DFT results

LiBi (space group P4/mmm); DFT-r2SCAN; net moment 0.00 μB per atom
U3O8 (space group Cmcm); r2SCAN+U; net moment 0.00 μB per atom
beta-MgCl2; vdW-DF-cx; net moment 0.00 μB per atom
Li2Mg4NiMnO8 (space group I4/mmm); r2SCAN+rVV10; net moment 0.31 μB per atom
ordered Mg0.5Zn0.5Rh (space group Fm-3m); DFT-r2SCAN; net moment 0.00 μB per atom
YPt2Al (space group Pnma); DFT-PBE; net moment 0.00 μB per atom
Hf3AuN (space group R-3c); DFT-PBE; net moment 0.00 μB per atom
IrSbAs (space group P21/c); DFT-r2SCAN; net moment 0.00 μB per atom
Cs2TiS3 (space group Cmcm); DFT-PBEsol; net moment 0.00 μB per atom
K3AsS3 (space group P213); r2SCAN+rVV10; net moment 0.00 μB per atom
La2AsTe (space group R-3m); DFT-PBE; net moment 0.00 μB per atom
KPrGeSe4 (space group P21); DFT-PBE (remark: 4f moments left out); net moment 0.00 μB per atom